Calculated properties

CaAuP (P6$_{3}$/mmc)
functional: r2SCAN
bulk modulus: 78 GPa

RbSrBr2Cl (Cmcm)
functional: r2SCAN+rVV10
bulk modulus: 22 GPa

ZrNi4As2 (P42/mnm)
functional: r2SCAN
bulk modulus: 187 GPa

CrPTeS$_{3}$ (C2/m)
functional: r2SCAN+rVV10
bulk modulus: 27 GPa

sulvanite Cu3VS4 (P-43m)
functional: r2SCAN
bulk modulus: 47 GPa

Pd(SeO$_{3}$)$_{2}$ (P2$_{1}$/c)
functional: r2SCAN
bulk modulus: 40 GPa

AuSeO$_{3}$ (P$\bar{1}$)
functional: r2SCAN+rVV10
bulk modulus: 25 GPa

cubic RbClO$_{4}$
functional: r2SCAN
bulk modulus: 16 GPa
measured: RbClO4 (Pnma): bulk modulus 17.1 GPa